Simulation summary

InNiSb2 in P-4m2 by PBEsol → Debye characteristic temperature from elastic data 121.5 K
PSn in I4mm by PET-MAD-S 1.6 (machine-learned potential) → Debye characteristic temperature from elastic data 305.6 K
alpha-Fe by LDA → Debye characteristic temperature from elastic data 556.4 K [experiment: Debye temperature 453 K (calorimetric, fit to whole heat capacity curve)]
Ga6AsSb5 in Cm by MACE-MPA-0 (machine-learned potential) → Debye characteristic temperature from elastic data 239.0 K
GeO4Sn in Cmmm by PBE → Debye characteristic temperature from elastic data 585.8 K
As2Ga4PSb in Cm by GFN1-xTB (tight binding) → Debye characteristic temperature from elastic data 278.5 K
SnGe3Si2N8 in Pm by MACE-MPA-0 (machine-learned potential) → Debye characteristic temperature from elastic data 536.6 K
BeCd3S2Se2 in Cmm2 by PBEsol → Debye characteristic temperature from elastic data 245.2 K